formula & space group & case & functional & remark & result \\
\hline
Cs2 O2 Pd1 & Immm & - & DFT-r2SCAN & - & Voigt–Reuss–Hill shear modulus 24.27 GPa; E_VRH 63.80 GPa; VRH Poisson's ratio 0.315; aggregate compressional wave velocity VP 3.697 km s⁻¹; transverse wave speed cT in a polycrystalline solid 1.923 km s⁻¹ \\
Ba2Sc2O5 & P4/mmm & - & DFT-PBEsol & - & conduction-band effective mass 0.71 mₑ \\
Mn1 Mo2 Ti1 V4 & Pmmn & - & DFT-r2SCAN & - & mean atomic volume 13.9 A^3/atom \\
Bi2 In2 Sb2 Se9 & C2/m & - & HSE06+D3(BJ) & doubtful: it includes the strain energy of another functional's geometry & ΔHf -0.43 eV atom⁻¹ \\
Al2 Mn1 Ta1 & P4/mmm & - & DFT-r2SCAN & doubtful: it relaxed to a cell whose proportions differ from the given one's by over 8% & C12 24.77 GPa; C13 84.92 GPa; C33 171.7 GPa; C44 116.6 GPa; largest local magnetic moment (spin contribution) 3.231 μB; VRH Poisson's ratio 0.244 \\
Hf7 O16 Zn2 & R-3 & - & SevenNet-0 (machine-learned potential) & - & ΔHf -3.14 eV atom⁻¹ \\
Al4 Ga1 La2 Si1 & Amm2 & - & DFT-r2SCAN & - & unit-cell edge length a 4.500 Å; b lattice parameter 6.656 Å; length of lattice vector c 11.54 Å; theoretical density 4.648 g/cm³; average nearest-neighbor distance 2.808 Å \\
F6 In2 Mo1 Na1 & P4/mmm & P4/mmm atomic arrangement with 33% mixed pairs & MACE-MPA-0 (machine-learned potential) & - & configurational energy (Fm-3m ordering taken as zero) 72.15 meV per atom \\
Ga2SbAs & Cm & Cm order with 54% unlike pairs & DFT-r2SCAN & - & mean atomic volume 25.7 A^3/atom \\
Co3 Mo1 W2 & Pmm2 & biaxial ε∥ = +1.2%, (010) plane & DFT-HSE06 & - & calculated band gap 0.00 eV \\
Pb3 S1 Sn3 Te5 & Cm & biaxial ε∥ = -0.8%, (001) plane & DFT-HSE06 & - & unit-cell edge length a 23.49 Å; b lattice parameter 4.455 Å; length of lattice vector c 7.827 Å; theoretical density 7.062 g/cm³; average nearest-neighbor distance 2.986 Å; distance from tin to the closest atom in its first coordination shell 2.627 Å \\
CoRuNi4Zn2C2 & I4/mmm & - & DFT-HSE06 & - & C33 523.0 GPa; C44 97.36 GPa; VRH Poisson's ratio 0.300; aggregate compressional wave velocity VP 6.540 km s⁻¹; transverse wave speed cT in a polycrystalline solid 3.493 km s⁻¹; Debye temperature (elastic) 527.1 K \\
Hf1 Pb1 Rb2 Se4 & P2/m & with the lattice vectors of K2PbHfSe4 & PET-OMat-S (machine-learned potential) & - & Voigt–Reuss–Hill shear modulus 23.96 GPa; E_VRH 60.50 GPa; VRH Poisson's ratio 0.263; aggregate compressional wave velocity VP 3.486 km s⁻¹; transverse wave speed cT in a polycrystalline solid 1.978 km s⁻¹; Debye temperature (elastic) 211.7 K \\
Ba1 Mn4 P4 Y1 & P4/mmm & external pressure of 3 GPa & DFT-HSE06 & doubtful & bulk modulus B 72 GPa \\
Bi2 Mn6 Ni1 & P-62m & - & r2SCAN+rVV10 & - & mean atomic volume 18.3 A^3/atom \\
Y6AsP4Bi & C2/m & - & DFT-r2SCAN & - & DOS within ~0.4 eV of EF 0.106 states/eV per atom \\